fluorinated α-Al2O3(0001), with 10.2 F per nm², ligand transfer F* + SiCl4 → Cl* + SiFCl3, which hands Cl to a top Al atom (originally bonded to 2 O and 2 F; already with 1 Cl in place of as many F), 1.37 nm² cell / r2SCAN+rVV10 (remark: other bonds change too; the product has a lower form; the starting surface has a lower form) / ZPVE correction to ΔE_rxn (separated products relative to separated reactants) 0.01 eV